Simulation summary

compound & symmetry & system & method & remark & result \\
\hline
Mg15ZrSi16O48 & Cmm2 & - & PBE0 & - & magnetic moment 0.00 μB/atom \\
NaLaCuTe4 & P4/nmm & - & r²SCAN+rVV10 & - & shear modulus 15 GPa; Young's modulus 39 GPa \\
SrZn2O3 & Immm & interstitial F & r²SCAN, against HSE06's band edges & - & defect's donor level, below the conduction-band bottom 2.01 eV; defect's acceptor level, above the valence-band top 0.97 eV; defect's deepest level, from the nearer band edge 0.97 eV \\
Cd15Be8NbO24 & P1 & - & r²SCAN & - & formation energy -1.78 eV/atom \\
Ti3ON & R3c & - & DFT-LDA & - & density 5.44 g/cm³; energy above competing phases 33 meV/atom; states at Fermi level 0.67 per eV per atom \\
Pd4B & C2/c & - & r²SCAN & - & volume 13.6 Å³/atom \\
YPt2Si2 & P4/nmm & - & r²SCAN+rVV10 & - & magnetic moment 0.00 μB/atom \\
Ag16Ge7SiO24 & P1 & (311) surface & r²SCAN & may be polar & surface energy 0.68 J/m2 \\
Al4ZrO8 & C2/m & - & HSE & - & computed band gap 5.05 eV \\
ScIn3S6 & R3 & - & r²SCAN+rVV10 & - & density 4.43 g/cm³; energy above competing phases 28 meV/atom; cohesive energy 4.15 eV/atom \\
Li4TaO5 & I4/m & - & GGA-PBEsol & - & shear modulus 60 GPa; Young's modulus 149 GPa \\
AcCu2Zn9 & I41/amd & - & r²SCAN & - & formation energy -0.27 eV/atom \\